According to r2SCAN+rVV10, B3-type Al₀.₇₅Sc₀.₂₅N:Ge with cation-site occupancies of 12.5% Ge and 4.17% compensating vacancies (fully relaxed Al₂₈Sc₁₂Ge₆N₄₈ supercell, one special quasi-random structure) has an average QTAIM atomic charge of Al of 2.49 e, an average QTAIM atomic charge of Sc of 1.87 e, an average QTAIM atomic charge of Ge of 2.04 e and an average QTAIM atomic charge of N of -2.17 e. At the r2SCAN+rVV10 level, rock salt Al0.75Sc0.25N with Si on 6.25% of the cation sites and compensating vacancies on 2.08% of the cation sites (stress-free, one quasi-random Al32Sc12Si3N48 cell) shows an average QTAIM atomic charge of Al of 2.53 e, an average QTAIM atomic charge of Sc of 1.89 e, an average QTAIM atomic charge of Si of 3.09 e and an average QTAIM atomic charge of N of -2.35 e. At the r2SCAN+rVV10 level, wurtzite Al₀.₇₅Sc₀.₂₅N doped with 8.33% Ga on the cation sites ((0001) film, biaxial strain ε = -2%, one quasi-random cation arrangement in an Al₃₂Sc₁₂Ga₄N₄₈ cell) shows an average QTAIM atomic charge of Al of 2.50 e, an average QTAIM atomic charge of Ga of 1.64 e, an average QTAIM atomic charge of Sc of 1.87 e and an average QTAIM atomic charge of N of -2.27 e. According to r2SCAN+rVV10, polar o-ZrO₂ with 6.25% of the cations replaced by Al and 1.56% of the O sites left vacant as compensation ((111) film, biaxial strain ε = +1%, one quasi-random cation arrangement in a Zr₃₀Al₂O₆₃ cell) has an average QTAIM atomic charge of Al of 2.59 e, an average QTAIM atomic charge of Zr of 2.69 e and an average QTAIM atomic charge of O of -1.36 e.